First-principles data

initially bare Ir(111), after adsorbing 7.9 S per nm², 0.76 nm² cell by r²SCAN+rVV10 (remark: from a provisional projection) -> mean S-Ir ICOHP (added S bonded to 3 Ir, in an fcc hollow) -3.32 eV, mean S-Ir bond order ICOBI (added S bonded to 3 Ir, in an fcc hollow) 0.52